Calculated properties

Calculations on Sb substituting for Si in HfGeSiN4 in I212121 (1 in 4) with GAM (remark: doubtful: it relaxed to a cell whose proportions differ from the given one's by over 8%) yield a substitution energy E_sub of 4.79 eV.

With LDA, we obtain for a substitutional S impurity at the O site (S_O) (site 4 of 7) in triclinic Na2ZrGe2O7 in P-1, no. 2 (1/14 substitution) (remark: doubtful: it includes the strain energy of another functional's geometry) a substitution energy E_sub of 2.90 eV.

Calculations on Al substituting for Ga (site 3 of 3) in Mg2AgGa8 in Cmmm (1 in 24) with SevenNet-0 (machine-learned potential) yield a substitution energy E_sub of 0.03 eV.

Calculations on In substituting for Ru in RuSn2 in I4/mcm (1 in 8) with SOGGA11 (remark: doubtful: it includes the strain energy of another functional's geometry) yield a substitution energy E_sub of 0.61 eV.

Calculations on Pb substituting for Si (site 2 of 2) in SiSe2 in P21/c (1 in 8) with HSE06 (remark: doubtful: it includes the strain energy of another functional's geometry) yield a substitution energy E_sub of 1.45 eV.

With rMS-RPBEl, we obtain for a substitutional Co impurity at the Ti site (Co_Ti) in hexagonal Ti2AlN in P6_3/mmc, no. 194 (1/16 substitution) (remark: doubtful: it includes the strain energy of another functional's geometry) a substitution energy E_sub of 2.54 eV.

Calculations on a substitutional Ga impurity at the Zn site (Ga_Zn) in rhombohedral Cd4ZnO5 in R3m, no. 160 (1/4 substitution) with r²SCAN+rVV10 yield a substitution energy E_sub of -1.21 eV.

Calculations on a substitutional O impurity at the N site (O_N) (site 5 of 6) in triclinic BaWN3 in P1, no. 1 (1/18 substitution) with HSE06 (remark: doubtful: it includes the strain energy of another functional's geometry) yield a substitution energy E_sub of -3.12 eV.

With MS0, we obtain for a substitutional Sb impurity at the S site (Sb_S) in epsilon-In2S3 (1/24 substitution) (remark: doubtful: it includes the strain energy of another functional's geometry) a substitution energy E_sub of 2.72 eV.

Calculations on a substitutional Sc impurity at the Ti site (Sc_Ti) in rhombohedral TiTaCo3Cu in R3m, no. 160 (1/4 substitution) with r²SCAN+rVV10 yield a substitution energy E_sub of 0.14 eV.

Calculations on a substitutional Ir impurity at the Al site (Ir_Al) in B2 NiAl in Pm-3m, no. 221 (1/16 substitution) with HSE06 yield a substitution energy E_sub of 1.14 eV.

Calculations on a substitutional Sc impurity at the W site (Sc_W) (next to 6 Se) in trigonal W3MoSe3Te5 in P3m1, no. 156 (1/9 substitution) with r2SCAN (remark: doubtful: it includes the strain energy of another functional's geometry) yield a substitution energy E_sub of -1.96 eV.

With SG4, we obtain for a substitutional La impurity at the Y site (La_Y) in tetragonal YZnIn2 in P4/mmm, no. 123 (1/8 substitution) (remark: doubtful: it includes the strain energy of another functional's geometry) a substitution energy E_sub of 0.26 eV.

Calculations on a substitutional Se impurity at the Te site (Se_Te) in rhombohedral Cd2Zn2S3Te in R3m, no. 160 (1/4 substitution) with LDA (remark: doubtful: it includes the strain energy of another functional's geometry) yield a substitution energy E_sub of -0.76 eV.

Calculations on a substitutional Sb impurity at the Ge site (Sb_Ge) (site 4 of 7) in orthorhombic SnGe5 in Pmm2, no. 25 (1/20 substitution) with SevenNet-l3i5 (machine-learned potential) yield a substitution energy E_sub of 0.32 eV.

Calculations on a substitutional Cu impurity at the Pd site (Cu_Pd) in hexagonal RaPdO3 in P6_3mc, no. 186 (1/6 substitution) with PBEsol (remark: doubtful: the cell isn't fully relaxed) yield a substitution energy E_sub of 1.05 eV.